DFT results

Ta9Os8AuSn3Sb6 (P31m) | r2SCAN meta-GGA | energy of formation: -0.3 eV/atom
HfNb2Cu (P4/nmm) | r2SCAN meta-GGA | energy of formation: -0.1 eV/atom
Ag₂NiMnO₄ (P2/m) | r²SCAN+U | energy of formation: -1.2 eV/atom
MgCoCr₄O₈ (F4̄3m) | r²SCAN+U | energy of formation: -2.4 eV/atom
Y₃CS (C2/m) | GGA-PBEsol | energy of formation: -1.1 eV/atom
chalcopyrite LiInTe2 (I-42d) | rev-vdW-DF2 | energy of formation: -0.6 eV/atom
CsGaHf2O6 (Immm) | r²SCANh | energy of formation: -3.0 eV/atom
BS (P2/m) | r2SCAN meta-GGA | energy of formation: -0.4 eV/atom
TaW₄SiB₂ (I4/mcm) | r2SCAN meta-GGA | energy of formation: -0.4 eV/atom
Al₃(As₄O₆)(AsO₄)₃ (P4̄3n) | r2SCAN meta-GGA | energy of formation: -1.8 eV/atom
CsTlCu₂O₂ (Pmn2₁) | r²SCAN+U | energy of formation: -0.9 eV/atom
Ni₇O₈ (Fm3̄m) | r²SCANh | energy of formation: -1.4 eV/atom
Mg₃SnBr₃ (Pm3̄m) | GGA-PBEsol | energy of formation: -0.7 eV/atom
PbMo₆S₈ Chevrel phase | r2SCAN meta-GGA | energy of formation: -0.8 eV/atom
Co₂NiB (Pnma) | r2SCAN meta-GGA | energy of formation: -0.1 eV/atom
Ni₂RhIr₂ (Cmcm) | r²SCAN+rVV10 | energy of formation: 0.0 eV/atom
LiTiPtIn (F4̄3m) | r2SCAN meta-GGA | energy of formation: -0.8 eV/atom
GeSi₂S₆ (Fdd2) | r²SCAN+rVV10 | energy of formation: -0.6 eV/atom
BaNb2O6 (Pbam) | HSE06 hybrid DFT | energy of formation: -3.0 eV/atom
BaNb₃S₆ (P6̄2m) | r2SCAN meta-GGA | energy of formation: -1.6 eV/atom
Mg₆Zn₂NiO₉ (P3̄m1) | r2SCAN meta-GGA | energy of formation: -2.4 eV/atom
Zr₆Al₃BC₇ (R3m) | r2SCAN meta-GGA | energy of formation: -0.7 eV/atom
Hf3TiNi4Ge4 (Pm) | r2SCAN meta-GGA | energy of formation: -0.7 eV/atom
Heusler YMgZn₂ | r2SCAN meta-GGA | energy of formation: -0.4 eV/atom
ReRuOsB₆ (Ama2) | r2SCAN meta-GGA | energy of formation: -0.4 eV/atom
Nb2MoB2C2 (R-3m) | rev-vdW-DF2 | energy of formation: -0.5 eV/atom
K₁₀Zn₄Ge₄SeS₁₆ (R3m) | HSE06 hybrid DFT | energy of formation: -1.1 eV/atom
CuTe2 (P-3m1) | r²SCAN+D4 | energy of formation: 0.0 eV/atom
RbY2BiAl2Ti2O12 (Cm) | r2SCAN meta-GGA | energy of formation: -3.1 eV/atom
MgAl₃(NO₂)F₁₂ (R3̄m) | r²SCAN+rVV10 | energy of formation: -3.2 eV/atom
Ca2N (Pbcn) | r2SCAN meta-GGA | energy of formation: -0.7 eV/atom
AgBi₄Te₂ (R3m) | r²SCAN+rVV10 | energy of formation: -0.1 eV/atom